{"formula": "GeSi2C2Sn", "sg": "P3m1", "case": "(11-20) surface, 7.0 Å film", "xc": "GGA-PBEsol", "CBM depth below vacuum [eV]": 4.3}
{"formula": "Janus SnSSe", "sg": "P3m1", "case": "sheet, 3 layers", "xc": "DFT-LDA", "remark": "doubtful", "CBM depth below vacuum [eV]": 5.3}
{"formula": "pyrite-type MgTe2", "sg": "Pa-3", "case": "(111) surface, 12.3 Å film", "xc": "PBE+D3(BJ)", "CBM depth below vacuum [eV]": 4.8}
{"formula": "anatase-type ZrO2", "sg": "I41/amd", "case": "(110) surface, 4.2 Å film", "xc": "RPBE", "CBM depth below vacuum [eV]": 2.4, "expt.": "ZrO2 (phase not stated): electron affinity = 2.4 eV"}
{"formula": "wurtzite HgS(11-20) slab", "case": "slab thickness = 10.4 Å", "xc": "HSE", "remark": "doubtful: the cells may differ in a second way, such as a distortion that only some of them made, so their differences needn't come from the stated change", "CBM depth below vacuum [eV]": 4.0}
{"formula": "Ga3As2Sb(010) slab", "sg": "Imm2", "case": "slab thickness = 18.8 Å", "xc": "AM05", "CBM depth below vacuum [eV]": 4.1}
{"formula": "ZnCdMgTe3(11-20) slab", "sg": "P3m1", "case": "slab thickness = 4.5 Å", "xc": "GGA-PBE", "CBM depth below vacuum [eV]": 3.3}
{"formula": "InI", "case": "(010) thin film, with a thickness of about 12 Å", "xc": "GGA-PBE", "CBM depth below vacuum [eV]": 3.0}
{"formula": "quartz (SiO2)", "sg": "P3121", "case": "(0001)-oriented surface, slab thickness = 7.3 Å", "xc": "GGA-PBEsol", "CBM depth below vacuum [eV]": 4.9, "expt.": "SiO2 (phase not stated): electron affinity = 0.9 eV"}
{"formula": "Cs2O(11-20) slab", "sg": "R-3m", "case": "slab thickness = 10.6 Å", "xc": "GGA-PBEsol", "CBM depth below vacuum [eV]": 1.5, "expt.": "Cs2O (R-3m): electron affinity = 0.6 eV (approximate)"}
{"formula": "ZnMg4S5(100) slab", "sg": "C2/m", "case": "slab thickness = 21.2 Å", "xc": "vdW-DF-cx", "CBM depth below vacuum [eV]": 3.5}
{"formula": "SnTiS4(110) slab", "sg": "Imma", "case": "slab thickness = 5.0 Å", "xc": "GGA-PBEsol", "CBM depth below vacuum [eV]": 5.3}
{"formula": "AlPO4", "sg": "I-4", "case": "(100) surface, 10.1 Å film", "xc": "PBE+D3(BJ)", "CBM depth below vacuum [eV]": 4.5}
{"formula": "Ba2PCl", "sg": "R-3m", "case": "(11-20) surface, 9.2 Å film", "xc": "r²SCAN", "CBM depth below vacuum [eV]": 1.5}
{"formula": "BC8 Si(001) slab", "case": "hydrogen-terminated film, 13.3 Å thick", "xc": "PBE+rVV10L", "CBM depth below vacuum [eV]": 4.2}
{"formula": "hexagonal-diamond Ge", "sg": "P63/mmc", "case": "(10-10) surface, 13.8 Å film, hydrogen-capped", "xc": "GGA-PBEsol", "CBM depth below vacuum [eV]": 3.7}